## Ba4Zn3Bi8 (P-4m2)
r2SCAN+rVV10 results
unscreened plasma energy of free electrons: 4.19 eV
least unscreened plasma energy over polarisations: 0.50 eV
lowest plasmon: 11.41 eV
sunlight absorbed by an opaque piece: 49 %
daylight through a 10 nm film: 45 %
width of hyperbolic range: 0.87 eV

## KSn₂ (P6₃/mmc)
DFT-r2SCAN results
unscreened plasma energy of free electrons: 5.09 eV
least unscreened plasma energy over polarisations: 4.76 eV
lowest plasmon: 11.62 eV
plasmonic quality −ε1/ε2 at 633 nm: 0.82
sunlight absorbed by an opaque piece: 29 %
daylight through a 10 nm film: 30 %